DFT results

Crystal, Space group, System, Theory, Remark, Result
Si-N bond-breaking reaction in wet etching of silicon nitride (modeled as a Si(OH)3-NH2 cluster) by aqueous OH⁻ with N(CH3)4⁺, -, "3 further explicit waters, etchant at 1 mol/L, its parts already together, associative path", PBE0-D3(BJ)/SMD//B3LYP-D4, this method missed its lab check; the change with temperature is unreliable; ωB97M-V's Si-N barriers are far below those from measured etch rates, base-10 logarithm of the per-bond Eyring rate in s⁻¹ at 80 °C and a pre-associated etchant concentration of 1 mol L⁻¹ 4.7
"bare NiSi(010), in the setting Pnma, whose b is the shortest axis", -, "C atom (in C3H5O; bonded to O and C, and to Si and Ni of the surface) of reacted EtCOOH (split into C3H5O (on Ni and Si) and OH (on Si)), coverage 0.89 per nm²", r²SCAN ΔSCF on r²SCAN+rVV10 geometries, "its lab check passed, but had no case like this; the thin slab distorts; the surface is metastable, as it has a lower form; other products may be lower", binding energy Eb of the carbon 1s level with respect to the Fermi energy after calibration to one experimental line 284.23 eV
"beryllium-doped Hf0.5Zr0.5O2, monoclinic P21/c polymorph, 9.38% cation-site substitution, 4.69% of O sites vacant as compensation", -, "stress-free, one quasi-random Zr15Hf14Be3O61 cell", LDA, -, direction-averaged clamped-strain static permittivity 16.9; minimum principal value of the static relative permittivity tensor at fixed strain 14.8; intermediate principal static dielectric constant at constant strain 17.4; highest principal static relative permittivity at constant strain 18.4
aqueous [FeF2(OH)(H2O)3]⁻, -, "octahedral, quintet", B3LYP-D4/C-PCM with 12 explicit outer waters, -, d_avg(Fe–F) 2.089 Å; average iron–hydroxide bond distance 2.021 Å; mean iron–oxygen distance for inner-sphere water ligands 2.281 Å; number of hydrogen bonds accepted from the solute by outer-shell water molecules 7; number of H-bonds accepted from outer-shell waters 8
hafnium silicate, "I41/amd, No. 141", B-for-O substitution (B_O), r2SCAN, -, "nearest-neighbour B–O distance, charge state +1 1.59 Å; Δr(B) from the lattice site, q = +1 1.27 Å; nearest-neighbour B–O distance, charge state 0 1.61 Å; Δr(B) from the lattice site, q = 0 0.77 Å; nearest-neighbour B–Si distance, charge state -1 1.82 Å; Δr(B) from the lattice site, q = -1 0.17 Å"
perovskite SrTiO3:Hf (1 Hf_Ti per 4 f.u.), -, "(001) film clamped to the lattice of SrMoO3, space group P1, pseudocubic axes a ≤ b, single domain at 0 K and fixed strain", PBEsol, "the same calculation in r2SCAN+rVV10 missed its lab check; for one orientation of the dopants; the cell is polar, so this may be a frozen ferroelectric's response; r2SCAN+rVV10 missed a lab check of how strain shifts anatase's soft mode; omits the quantum motion that keeps real SrTiO3 non-polar", "polarisation response to a 1 MV/cm field normal to the film, in the more polarisable sense 5.26 μC/cm²; capacitive energy density at 1 MV/cm (E ⊥ film plane, softer bias direction) 2.80 J/cm³"
In-doped zinc-blende AlN (16.7% of cations replaced), -, "stress-free, one quasi-random Al40In8N48 cell", HSE06 on r²SCAN+rVV10 geometries, not checked against measurements, "VBM relative to wurtzite, aligned at the anions 0.00 eV; CBO with respect to the wurtzite phase (anion-aligned, positive if higher than in wurtzite) -0.25 eV"
zinc selenide, "F-43m, No. 216", "glide on (111) with slip vector 1/2[1-10], in the shuffle set, under 2% compressive biaxial strain in the plane", r2SCAN, -, slip vector magnitude 3.927 Å
formation of CH3COOH and SiF3(OGeH3) from CH3C(O)OOH and SiF3(GeH3) in aqueous solution, -, "undissociated molecules at 1 mol/L in pure water, no explicit solvent", DLPNO-CCSD(T)/CBS//B3LYP-D4 plus ωB97M-V/SMD solvation, checked against only a few measurements, ΔrG(25 °C) -479.2 kJ mol⁻¹
baddeleyite-type hafnium oxide, -, "complex formed by a Mg-for-Hf substitution and a Si-for-Hf substitution (Mg_Hf–Si_Hf), charge -2, C1 symmetry, local vibrational mode: the 2nd highest of 2, mainly a stretch of O-Si", HSE06 at r²SCAN's lattice, "its lab check passed, but had no case like this; may lie within the host's longitudinal optical band", harmonic vibrational frequency 877 cm-1
amorphous SiO2 with 4.1 OH/nm², -, "reaction [C4H9O3P]H* + Hf(OtBu)4 → [C4H9O3P]Hf(OtBu)3* + tBuOH (Hf(OtBu)4 = tetrakis(tert-butoxo)hafnium) at a full inhibitor layer of butylphosphonic acid (bound by BuPO3H2 + OH* → PC4H10O3* + H2O; 3.4 per nm²), 1.45 nm² cell", rev-vdW-DF2//r²SCAN+rVV10, not checked against measurements; a chelated product may be lower; one patch of a glass that a learned potential made; the slab has a lower form, adsorbed-product state energy with respect to the isolated reactants -0.23 eV; ΔEr for non-interacting reactants going to non-interacting products -0.74 eV
aluminum nitride, "P63mc, No. 186", "Al PKA, wurtzite structure, bonded to 4 N, 192-atom cell at 0 K, kicked about 3° off the line of one of its bonds, towards that neighbour, 3° from pointing at a bonded neighbour, 108° from the c axis, on a line that passes 0.1 Å from the N atom 1.9 Å ahead", r²SCAN molecular dynamics, -, peak kinetic energy of any non-PKA atom (11.9 eV recoil) 6.3 eV; peak kinetic energy of any non-PKA atom (14.3 eV recoil) 7.8 eV; peak kinetic energy of any non-PKA atom (17.2 eV recoil) 9.9 eV; peak kinetic energy of any non-PKA atom (18.8 eV recoil) 11.0 eV; peak kinetic energy of any non-PKA atom (20.6 eV recoil) 12.3 eV
gas-phase reaction Zr(OEt)4 + HF → ZrF(OEt)3 + EtOH, -, -, transition-state theory on r²SCAN-D4//PBE0-D3(BJ), not checked against measurements; the saddle lies below the separated products; the reactants first form a complex; the barrier from the reactants' complex may be much higher; at the collision or kT/h limit, log10 of the effective first-order rate constant in s⁻¹ for 100 Pa of coreactant at 200 °C 6.9; log10 of the effective first-order rate constant in s⁻¹ for 100 Pa of coreactant at 300 °C 6.9
"Ru(0001) (bare) vs. β-Si3N4(0001) (OH: 6.0 nm⁻², NH: 6.0 nm⁻²)", -, "initial uptake of bis(ethylcyclopentadienyl)ruthenium after the inhibitor 3-hexyne (100 Pa; a full layer wherever it stays), precursor at 10 Pa", transition-state theory on r²SCAN+rVV10 (no better than guessing on published processes), "this method missed its lab check on sticking probabilities; first steps on ideal surfaces, not a film's selectivity; the slab has a lower form; this approach missed its lab check on selectivity; uptake on Ru(0001) is rough", log10(rate on Ru(0001) / rate on hydroxylated Si3N4) at 150 °C 6.5; log10(rate on Ru(0001) / rate on hydroxylated Si3N4) at 250 °C 3.9; log10(rate on Ru(0001) / rate on hydroxylated Si3N4) at 350 °C 2.2
gaseous RuOI2, -, name: diiodooxoruthenium, ωB97M-V//ωB97X-D3(BJ), a ground state's spin is unsure, contribution of iodine 5p atomic orbitals to the molecular orbital that loses an electron on vertical ionization 68 %; contribution of ruthenium 4d atomic orbitals to the molecular orbital that loses an electron on vertical ionization 32 %; root-mean-square orbital radius r_rms of the electron removed by vertical ionization 2.3 Å
sinoite (disilicon dinitride oxide), -, "complex formed by a missing N atom and interstitial H (v_N–H_i), charge +1, spin 1/2, about C1 symmetry, nucleus: N with 3 Si at 1.70 to 1.73 Å, 3.17 Å from the atom with the most spin", HSE06, this charge is never the stable one, nitrogen-14 hyperfine interaction tensor eigenvalue closest to zero 14.2 MHz; principal component of A(¹⁴N) with the second-largest magnitude 14.5 MHz; principal ¹⁴N hyperfine coupling constant of largest magnitude 22.7 MHz; core-polarization contribution to the ¹⁴N isotropic hyperfine coupling constant -2.27 MHz